First-principles data

Σ9(221) copper bicrystal with a substitutional sulfur impurity at the small-volume boundary site by PET-MAD (a learned potential) → segregation energy per defect -0.242 eV, excess volume 1.03 Å
Ru (21-30) GB decorated with C on the dilated substitutional site by r²SCAN → segregation energy per defect 1.15 eV, boundary energy 2.47 J/m², excess volume 0.763 Å, specific resistance 1.000 fΩ m²
a (11-23) grain boundary in Ru with O in hole 1 by PET-MAD (a learned potential) → segregation energy per defect -1.74 eV, boundary energy 0.613 J/m², excess volume 0.420 Å